When p-type carriers in alpha-tin telluride is calculated with HSE06 + spin-orbit coupling, the 600 K Seebeck coefficient when doped to 1e+19 carriers per cubic centimeter is 239 uV/K, the 600 K Seebeck coefficient when doped to 1e+20 carriers per cubic centimeter is 144 uV/K and the 600 K Seebeck coefficient when doped to 1e+21 carriers per cubic centimeter is 68 uV/K.
When monoclinic CaAl₂O₄ (monocalcium aluminate) (No. 4) is calculated with r²SCAN (remark: signs depend on the cell's orientation), the piezoelectric stress coefficient e14 is -0.06 C/m2, the piezoelectric stress coefficient e16 is -0.18 C/m2, the piezoelectric stress coefficient e21 is -0.14 C/m2, the piezoelectric stress coefficient e22 is -0.95 C/m2, the piezoelectric stress coefficient e23 is -0.22 C/m2 and the piezoelectric stress coefficient e25 is 0.08 C/m2.